Q: What does QSGW give for ZnGa2Se2S2 in P-42m?
A: The minimum vertical gap E_g,dir in qsGW is 3.39 eV.

Q: What does r2SCAN+rVV10 give for NaAlI4 in Pnma?
A: The ΔE_f is -1.01 eV per atom.

Q: What does r2SCAN+rVV10 give for In7Te8Cl5 in P1?
A: The shear modulus of elasticity is 7 GPa and the elastic modulus (E) is 18 GPa.

Task: estimate the r2SCAN result for the (110) surface of BeGeAs2 in Pna21 (remark: may be polar).
Answer: E_surf 0.85 J/m2

Task: estimate the derived from HSE06, and from the study of doping limits (r2SCAN, against HSE06's band edges) result for LiAgZnGeO4 in Pc.
Answer: energy difference between the n-type and p-type doping limits 0.95 eV

Q: What does r2SCAN+U+rVV10 give for CaPbBi2Mn4Al2O16 in P1?
A: The ρ is 6.31 g cm⁻³ and the E_hull (compound itself excluded from the hull) is 26 meV/atom.

Q: What does r2SCAN give for the (010) facet of PdPtInPb in Cmcm?
A: The E_surf is 0.53 J/m2.

Task: estimate the r2SCAN result for Ti5S8 in C2/m.
Answer: atomic volume 18.1 Å³ per atom

Q: What does r2SCAN+rVV10 give for Lu2CdSe4 in Imma?
A: The shear modulus of elasticity is 31 GPa and the elastic modulus (E) is 79 GPa.

Task: estimate the r2SCAN result for the (11-20) surface of MnFe2Co3 in P-3m1.
Answer: work function 4.85 eV

Task: estimate the r2SCAN result for MgNi in Fd-3m.
Answer: ρ 4.67 g cm⁻³, E_hull (compound itself excluded from the hull) 8 meV/atom, atomisation energy per atom 3.32 eV per atom and N(E_F) 0.72 per eV per atom

Task: estimate the r2SCAN+rVV10 result for the (120) surface of LaNd3Ag4Cl16 in P-4.
Answer: E_surf 0.42 J/m2

Q: What does r2SCAN give for BaSF in Cmce?
A: The net spin moment is 0.00 Bohr magnetons per atom.

Task: estimate the r2SCAN result for Nd2Se3 in Pnma.
Answer: ρ 6.48 g cm⁻³ and E_hull (compound itself excluded from the hull) -79 meV/atom
In experiments on Nd2Se3 (I-43d), the density is 6.67 g/cm³.

Task: estimate the r2SCAN+U result for PbV2O7 in C2.
Answer: bulk modulus 70 GPa

Q: What does r2SCAN give for the (100) facet of InGaN2 in Pna2_1?
A: The E_surf is 1.59 J/m2.

Task: estimate the a search for surface states (r2SCAN) result for PdP2 in C2/c.
Answer: calculated portion of the bandgap spanned by surface states 0.57 eV

Q: What does HSE06 give for La3Ga3Mo2O12 in Ia-3d?
A: The calculated band-gap energy is 2.26 eV.

Q: What does derived from HSE06, and from the study of self-trapping (r2SCAN, with the carrier's self-interaction removed), with any spin-orbit correction give for Hf4As8O27 in P1?
A: The calculated bandgap with any SOC correction, minus the depth of the electron polaron level is 1.85 eV.

Q: What does HSE06 give for Mg3Se2S in P6_3/mmc?
A: The ΔE_f is -1.44 eV per atom.

Q: What does r2SCAN+rVV10 give for TlLaTe2 in R-3m?
A: The bulk modulus is 33 GPa.

Task: estimate the r2SCAN result for the (001) facet of Ni9Pd2B10 in C2/m (slab: large).
Answer: ΔE_H* (r2SCAN) -0.30 eV, ΔE_S* (r2SCAN) -1.08 eV and r2SCAN adsorption energy of H relative to that of S 0.77 eV

Q: What does r2SCANh give for Ag23InBAs7S32 in Cm?
A: The ρ is 4.85 g cm⁻³ and the E_hull (compound itself excluded from the hull) is 19 meV/atom.

Task: estimate the r2SCAN+rVV10 result for C3F4 in Pbcn.
Answer: ρ 2.34 g cm⁻³, E_hull (compound itself excluded from the hull) 649 meV/atom and atomisation energy per atom 4.62 eV per atom